U2S3OCl4 [R3m] by HSE06+D3(BJ) (remark: doubtful: the cell and its end members may not have kept one structure) => mixing enthalpy with respect to R$\bar{3}$m UO$_{2}$Cl$_{2}$ and R$\bar{3}$m US$_{2}$Cl$_{2}$ 11.52 meV atom⁻¹